DFT results

* Re_Mo–V_Se complex in free-standing monolayer 2H-MoSe₂: HSE06 (remark: a hybrid suits the metal reservoir poorly; a lower bound, as the guest's own compounds aren't counted; not checked against measurements) neutral defect formation energy under Mo-rich conditions, with μ_Re referenced to hcp Re 2.67 eV, neutral defect formation energy under Se-rich conditions, with μ_Re referenced to hcp Re 1.52 eV
* OH adsorbed on α-quartz SiO2(0001) with 9.7 geminal silanols per nm², coverage 0.70 per nm², intact: r2SCAN+rVV10 distortion energy of the surface on adsorption 0.25 eV, adsorbate contribution to the deformation energy 0.02 eV, interaction energy of adsorbate and substrate frozen in their adsorbed geometries -0.68 eV, E_c^nl contribution to E_ads -0.06 eV, change in zero-point energy upon adsorption 0.08 eV, highest harmonic wavenumber of the adsorbate 3279 cm^-1
* amorphous Ga-Zn-O with Ga:Zn = 1:5, Zn atom (bonded to 4 O at 1.89 to 2.03 Å), defect-free, quenched sample 1: LAK on r2SCAN geometries (remark: such values missed their lab check; a learned potential made the glass) zinc-67 quadrupolar coupling C_Q -6.4 MHz
* Σ21 (4-21)[11-2] symmetric tilt grain boundary in CsCl-type RhAl: PBEsol (remark: not checked against measurements) work of separation per unit area 3.26 J/m^2
* gallium mononitride, technetium-for-gallium substitution, net spin 1 μB at charge +1 and 0 μB at charge 0: HISS (remark: from an extrapolated curve; such barriers missed their lab check, and real ones can be far lower) height of the crossing point above the initial-state minimum in the configuration coordinate diagram, hole capture at q = 0 1.77 eV
* surface decomposition of SiBr₂N(CH₃)₂* to SiBrN(CH₃)₂* + Br* on the Si termination of tetragonal-phase WSi₂(112): optB88-vdW//rev-vdW-DF2 (remark: not checked against measurements) ΔE_rxn (species adsorbed separately) -0.18 eV
* amorphous InGaZnO4 with 6.9 OH per nm², Si atom (in Cl2HSi; bonded to H and 2 Cl, and to O of the surface) of reacted SiHCl3 (split into Cl2HSi (on O) and Cl (on Ga)), coverage 0.86 per nm²: HSE06 ΔSCF on r2SCAN+rVV10 geometries (remark: not checked against measurements; one small patch, and a learned potential made the glass; the surface is metastable, as it has a lower form; other products may be lower) Si 2p3/2 core-level shift relative to Si bonded to H and 3 Cl in gas-phase SiHCl₃ -1.58 eV
* slab model of the tetragonal ZrO₂ (100) surface (P42/nmc, free-standing, 8 cation layers), indexed on a 3.6 × 3.6 × 5.2 Å cell, with 3 NH3 taken up on each face per 37 Å² cell: r2SCAN on r2SCAN+rVV10 geometries (remark: not checked against measurements; rough, as the bare film leaves this phase) ΔE per adsorbed NH₃ with respect to the clean film (negative when adsorption is favored) -0.756 eV
* β-Si3N4(0001) with 6.0 OH and 6.0 NH per nm², carrying the product of O-H* + Ru(tmm)(CO)3 → O-Ru(CO)3(tmm·H)*, H2 adsorbed, 1.50 nm² cell, gas at 10 Pa: transition-state theory on HSE06-D3(BJ)//r2SCAN+rVV10 (remark: not checked against measurements; the slab has a lower form) log10 of the equilibrium fractional coverage by the intact molecule at 250 °C, ignoring reactions -7.5
* CF2 adsorbed on bare GaAs(110), coverage 0.74 per nm², intact: r2SCAN+rVV10 (remark: this method missed its lab check; a bond of the surface opens) E_ad (negative values indicate attraction to the surface) -1.31 eV
* corundum (aluminum(III) oxide), complex of a silicon-for-aluminum substitution and a carbon-for-oxygen substitution, charge -1, atom: Si with 1 C at 1.72 Å and 5 O at 1.80 to 2.06 Å, part of the defect: HSE06 ΔSCF on r2SCAN geometries (remark: such values missed their lab check; the frozen core may make Si's shifts 10 to 20% too large) Si 2p core-level shift with respect to Si_Al in the +1 charge state -2.39 eV
* neutral Nb atom interacting with a neutral Hf atom in vacuum, lowest electronic state found, relative to the separate atoms: scalar-relativistic r2SCAN (remark: not checked against measurements) V(r = 0.35 Å) 9915.9 eV, V(r = 0.4 Å) 6794.7 eV, V(r = 0.45 Å) 4770.5 eV, V(r = 0.5 Å) 3366.0 eV, V(r = 0.6 Å) 1756.0 eV, V(r = 0.7 Å) 993.0 eV
* wurtzite GaN doped with 4.17% Sc on the cation sites, stress-free, one quasi-random Ga46Sc2N48 cell: LDA (remark: the same calculation in r2SCAN+rVV10 missed its lab check) ε_∞ perpendicular to c 5.72, ε_∞,∥ 5.89
* Sb-doped 4H-SiC (P6₃mc, 1.3×10²¹ cm⁻³, 2.78% of Si sites substituted), periodic array of neutral dopants, site beside 4 C (quasi-cubic), at the undoped r2SCAN lattice, site symmetry 3m, no spin-orbit coupling: HSE06 on r2SCAN geometries (remark: not checked against measurements; another form is close in energy, and other methods may prefer it) band velocity at the Fermi surface normalized to the undoped band's (corrected for the dopant array's band folding) 1, band-unfolding weight on the Fermi surface 98 %, antimony admixture in the band at the Fermi energy 7.4 %, projected weight of the undoped band on the atom to be replaced, at the Fermi surface 1.9 %
* elemental silicon, complex of the hydrogen interstitial and a substitutional gold dopant, charge 0, spin 1, about Cs symmetry, nucleus: Si with 4 Si at 2.35 to 2.36 Å, 3.77 Å from the atom with the most spin, mean of 2 alike: r2SCAN on HSE06 geometries (remark: the ground state is unsure; the isotropic part lacks core polarization) isotropic ²⁹Si hyperfine parameter A_iso -11.3 MHz, b(²⁹Si) (A∥ = a + 2b) -2.24 MHz
* gas-phase reaction BCl2(NC4H8) → BCl2 + NC4H8, NC4H8: pyrrolidino: a collision-limit estimate on CCSD(T)//PBE0-D3(BJ) (remark: not checked against measurements) log10 of the upper limit to the high-pressure-limit rate constant (s⁻¹) at 200 °C -38.1, log10 of the upper limit to the high-pressure-limit rate constant (s⁻¹) at 300 °C -27.9, log10 of the upper limit to the high-pressure-limit rate constant (s⁻¹) at 400 °C -20.8
* oxygen-vacancy–hydrogen complex near the interface of an amorphous HfO₂ film on amorphous SiO₂, 1.2 Å into the amorphous HfO2 from interface 1: TASK (remark: one site in one model; the glass itself may hold the carrier; includes a wider rearrangement of the stack; its rebonding leaves an atom further out short of a bond; its depth differs with its charge; the same calculation in HSE06 missed its lab check) +1/-1 CTL referenced to the VBM of amorphous HfO₂ 4.34 eV
* Al₀.₇₅Sc₀.₂₅N in the flat-layer P6_3/mmc-type hexagonal structure (planarity imposed), 16.7% of cation sites occupied by Gd, stress-free, one quasi-random Al28Sc12Gd8N48 cell: HSE06 on r2SCAN+rVV10 geometries (remark: not checked against measurements; 4f levels left out) E_VBM − E_VBM(wurtzite), aligned at the anions 1.06 eV, lowest unoccupied level relative to that of the wurtzite phase, aligned at the anions -0.67 eV
* Ga₂O₃ in the amorphous phase, O atom (bonded to 3 Ga; 3.34 Å from the defect) at interstitial H (charge +1; as a hydroxyl; nearest metals Ga at 2.4 Å, Ga at 2.4 Å, Ga at 2.7 Å, Ga at 2.7 Å and Ga at 2.7 Å): LAK on r2SCAN geometries (remark: such values missed their lab check; a learned potential made the glass) electric quadrupole coupling constant C_Q of the O-17 nucleus 4.18 MHz
* 1L-SnS₂ on polar 1L-Ga₂Se₃ (α-In₂Se₃ type), 1×1 on 1×1 cells, the polar layer strained to fit, the polar layer's dipole towards SnS2, which lies on its fourfold side: rev-vdW-DF2 (remark: not checked against measurements; rough, as the gap is nearly or fully closed) energy of the valence band top measured from the vacuum level above -5.466 eV, energy of the conduction band bottom with the top-side vacuum level set to zero -5.492 eV
* L10 PtZn, r2SCAN structure: HSE06 + Boltzmann transport with a constant relaxation time (remark: the same calculation in r2SCAN missed its lab check on Hall coefficients for a constant mean free path) ordinary low-field Hall coefficient R_H for B ∥ a at 295 K (negative for electrons) -0.255 ×10⁻¹⁰ m³/C, low-field ordinary Hall coefficient R_H at 295 K for B ∥ c 1.70 ×10⁻¹⁰ m³/C, directional mean of the ordinary Hall coefficient for ω_cτ ≪ 1 at 295 K (R_H < 0 for electrons) 0.396 ×10⁻¹⁰ m³/C
* alpha-AlF3 [R-3c], W on Al's site: HSE06 distance between W and its nearest neighbor F in the 0 charge state 2.01 Å, W off-site displacement, q = 0 0.01 Å, distance between W and its nearest neighbor F in the -2 charge state 1.94 Å, W off-site displacement, q = -2 0.84 Å
* amorphous WO₃ surface bearing 4.1 OH groups per square nanometer, a model of the native oxide on W metal, reaction MoF6 → MoF5* + F*, 1.46 nm² cell: optB88-vdW//r2SCAN+rVV10 (remark: not checked against measurements; one patch of a glass that a learned potential made) ΔE_r for forming the adsorbed products from the non-interacting reactants -1.00 eV
* amorphous HfO₂/amorphous InGaZnO₄ heterostructure, O atom (bonded to 1 H at 0.99 Å and 3 Hf at 2.13 to 2.67 Å; bonded to the added H; 2.6 Å into the amorphous HfO2 from the interface) at interstitial H (charge +1; 1.7 Å into the amorphous HfO2 from the interface) in a stack: r2SCAN ΔSCF on HSE06 geometries (remark: atoms' shifts narrowly missed their lab check; one small model of the interface; the band offset between the layers probably has the wrong sign) O 1s CLS vs. mean BE inside defect-free a-InGaZnO₄ 0.98 eV
* bilayer α-In₂Se₃ with oppositely polarized layers (tetrahedral sides inward) in AcBbA BcCaB registry, under a vertical pressure of 2 GPa, sites lettered from the bottom, anions in capitals: HSE06 on r2SCAN+rVV10 geometries (remark: not checked against measurements; a layer's own planes slip at some shifts, so it may keep its form only by symmetry) calculated bandgap 1.3 eV
* Mg/Ti co-doped rocksalt GaN with 8.33% Mg and 8.33% Ti on the cation sites, stress-free, one quasi-random Ga40Mg4Ti4N48 cell: HSE06 on r2SCAN+rVV10 geometries (remark: this method missed its lab check) calculated bandgap (counting any defect levels) 2.6 eV
* bond scission of adsorbed CHCCHCO that gives CCCHCO* and H* on cobalt (0001): RPBE//rev-vdW-DF2 (remark: not checked against measurements) ΔE_rxn (species adsorbed separately) 0.40 eV
* CHCHC* → CHC* + CH* on Si-terminated NiSi₂(111): optB88-vdW//rev-vdW-DF2 (remark: not checked against measurements) ΔE_rxn (species adsorbed separately) 1.50 eV
* substitutional defect Sn_S in an unsupported 2H-WS₂ sheet one monolayer thick: HSE06 (remark: not checked against measurements) formation energy when neutral (from α-Sn and α-S) 3.50 eV
* gas-phase dissociative ionization e⁻ + AlCl2(dmae) → AlCl2 + dmae⁺ (rearranged) + 2 e⁻, dmae: 2-dimethylaminoethoxo: ωB97M-V//ωB97X-D3(BJ) (remark: not checked against measurements) thermochemical onset at 0 K 11.04 eV
* bare Cu(111), reaction SiMe3Cl → C3H8ClSi* + H* (by C-H scission; SiMe3Cl = chlorotrimethylsilane), 0.88 nm² cell: rev-vdW-DF2//r2SCAN+rVV10 (remark: not checked against measurements) reaction energy from the separated reactants to the adsorbed products, with the surface annealed 0.21 eV
* Rh₃W [#194], (10-11) top surface, current in that plane and perpendicular to [-12-10], single crystal with fully diffuse surfaces: r2SCAN + a Boltzmann size-effect model (remark: not checked against measurements; its bulk resistivity comes from a calculation that missed its lab check) 295 K resistivity of a square nanowire, 5 nm × 5 nm cross-section 46.1 μΩ cm, 295 K resistivity of a square nanowire, 10 nm × 10 nm cross-section 33.4 μΩ cm, 295 K resistivity of a square nanowire, 20 nm × 20 nm cross-section 27.0 μΩ cm